diffusion of the pair of substitutional Ti and a vacancy on Al sites along the Σ5 (310)[001] symmetric tilt grain boundary in CsCl-type IrAl; DFT-PBEsol (remark: not checked against measurements); migration barrier (along [001]) 2.19 eV; migration barrier (along [1-30]) 4.50 eV; migration barrier in the easiest direction minus the bulk's -1.40 eV; migration barrier in the easiest direction minus the bulk's, plus the segregation energy -1.76 eV
amorphous In-Ga-Zn oxide (In:Ga:Zn = 3:2:1), In atom (bonded to 6 O; 2.76 Å from the defect) at interstitial H (charge -1; as a hydroxyl; nearest metals Ga at 2.4 Å, In at 2.8 Å, Zn at 2.9 Å, Zn at 3.0 Å and Ga at 3.6 Å); DFT (r2SCAN) (remark: such values missed their lab check, which had only other elements; a learned potential made the glass; it may ionize in a larger cell; metals trap two of the electrons, and in HSE06 such forms are almost never as stable as charge +1; includes a lasting rearrangement of the glass); quadrupole coupling C_Q of ¹¹⁵In -232 MHz; field-gradient asymmetry η 0.36
cubic ruthenium silicide RuSi (Pm-3m), Ta diffusion via vacancies, Ru-site species + V_Ru pair, chemical-potential range cut off by elemental precipitation or spontaneous vacancies, stability against other compounds not imposed; PBEsol on r2SCAN geometries (remark: the same calculation in r2SCAN missed its lab check; an upper bound; diffusion in real samples may be far faster); activation energy of diffusion with equilibrium vacancies (Ru-rich) 4.92 eV; activation energy of diffusion with equilibrium vacancies (Si-rich) 4.00 eV
hydroxylated (101) surface of α-cristobalite SiO2, 4.9 OH nm⁻², all single silanols, reaction O-SiHMe2* + O3 → O-SiMe2(OOOH)* (oxidant's insertion; following O-H* + SiH2Me2 → O-SiHMe2* + H2; the grafted Si is bonded to one O of the surface), cell cross-section 1.63 nm² parallel to the surface; RPBE//r2SCAN+rVV10 (remark: not checked against measurements; one determinant describes ozone poorly); activation barrier (from the adsorbed state) -0.01 eV; transition-state energy (relative to the separated reactants) 0.08 eV; reverse barrier 3.05 eV; overall barrier (largest rise from any state to a later one) 0.09 eV